| compound | symmetry | system | method | remark | energy of substitution [eV] |
|---|---|---|---|---|---|
| 4Hb-Se2Ta | - | substitutional lutetium impurity at the tantalum site (Lu_Ta) (site 2 of 2), 1 out of 12 | HSE06+D3(BJ) | - | -0.56 |
| Cu3N | Pm-3m | substitutional germanium impurity at the nitrogen site (Ge_N), 1 out of 8 | PET-MAD-S 1.6+D3(BJ) (machine-learned potential) | - | 1.39 |
| PbSn3Te4 | Cmmm | substitutional indium impurity at the tin site (In_Sn) (site 1 of 2), 1 out of 12 | r2SCAN meta-GGA | - | -0.06 |
| Ni9SbTi2 | P4/mmm | substitutional lead impurity at the antimony site (Pb_Sb), 1 out of 4 | HSE06 hybrid DFT | - | 1.08 |
| CsHNaP | P3m1 | substitutional calcium impurity at the sodium site (Ca_Na), 1 out of 9 | r2SCAN meta-GGA | - | -0.03 |
| SSe3Te2Zr3 | P3m1 | substitutional scandium impurity at the zirconium site (Sc_Zr) (site 3 of 3), 1 out of 12 | r2SCAN+rVV10+SOC | doubtful: it includes the strain energy of another functional's geometry | -0.17 |
| In2MoPt9 | P4/mmm | substitutional copper impurity at the platinum site (Cu_Pt) (site 3 of 4), 1 out of 18 | HSE06 hybrid DFT | doubtful: it includes the strain energy of another functional's geometry | 0.22 |
| AlLa5Se8 | I-4 | substitutional phosphorus impurity at the selenium site (P_Se) (site 1 of 2), 1 out of 16 | N12 | doubtful | 0.87 |
| FeAl6 | Cmcm | Sn substituting for Fe, 1 in 4 | r2SCAN meta-GGA | - | 3.90 |
| B2 RuV | - | substitutional copper impurity at the vanadium site (Cu_V), 1 out of 16 | DFT (PBEsol) | - | -0.34 |
| NW2 | P63/mmc | substitutional oxygen impurity at the nitrogen site (O_N), 1 out of 8 | DFT (PBEsol) | - | -0.43 |
| Cr3Ga4 | C2/m | substitutional antimony impurity at the chromium site (Sb_Cr) (next to 5 Cr and 7 Ga), 1 out of 18 | r2SCAN meta-GGA | doubtful: the reference from which the result counts may be unsound | 0.29 |
| V5Al | C2/m | Ta substituting for V (site 2 of 3), 1 in 20 | mBEEF | doubtful: it includes the strain energy of another functional's geometry | 0.15 |
| GdNiZn | P31m | substitutional aluminum impurity at the nickel site (Al_Ni) (9-fold site), 1 out of 9 | r2SCAN meta-GGA | doubtful: it includes the strain energy of another functional's geometry | 0.42 |
| β-Ba2O4Ti | - | substitutional bismuth impurity at the barium site (Bi_Ba) (8-fold site), 1 out of 8 | r2SCAN meta-GGA | - | 5.95 |
| AgS3Ta | Cmcm | substitutional gold impurity at the silver site (Au_Ag), 1 out of 6 | PET-OMat-S (machine-learned potential) | - | 0.26 |
| Hf3CrAl2C2 | P3m1 | N substituting for C (next to 3 Cr and 3 Hf), 1 in 8 | r2SCAN meta-GGA | - | -1.46 |
| AsBaGaRh2 | I4mm | substitutional tin impurity at the gallium site (Sn_Ga), 1 out of 5 | HSE06 hybrid DFT | - | 0.50 |
| CsCl-type RuTi | - | substitutional erbium impurity at the titanium site (Er_Ti), 1 out of 16 | PET-OMat-S (machine-learned potential) | - | 1.31 |
| AuPdTi6 | Pm-3 | substitutional indium impurity at the palladium site (In_Pd), 1 out of 4 | r2SCAN meta-GGA | - | 0.43 |
| La8Rh5Ag | I-4 | Ir substituting for Rh (site 2 of 2), 1 in 10 | r2SCAN meta-GGA | - | -0.12 |
| double perovskite CeCl6Cs2Na | - | substitutional barium impurity at the cesium site (Ba_Cs), 1 out of 8 | r2SCAN meta-GGA | - | 0.32 |
| CaHf2Ir2 | I4/mmm | substitutional zirconium impurity at the hafnium site (Zr_Hf), 1 out of 10 | BEEF-vdW | doubtful: it includes the strain energy of another functional's geometry | 0.16 |
| CaYPt4Sn2 | P-6m2 | Au substituting for Pt (next to 3 Ca, 4 Pt, 3 Sn and 1 Y), 1 in 16 | HSE06 hybrid DFT | - | 0.55 |